[HSE06@PBE] ordered Cd0.2Hg0.2Zn0.6Te [Cm, No. 8], uniaxial strain ε = +3% along [001]: calculated minimum vertical band gap = 1.349 eV
[HSE06@PBE] Au6 Cs4 S5 [P31m, No. 157], at a pressure of 1 GPa: calculated minimum vertical band gap = 3.138 eV
[PBEsol] Sc3In2Al3N8 [C2/m], C2/m order with 33% unlike pairs: calculated minimum vertical band gap = 1.578 eV
[PBE] Cl6 Cs2 W1 Zr1 [P-3m1, No. 164]: calculated minimum vertical band gap = 0.408 eV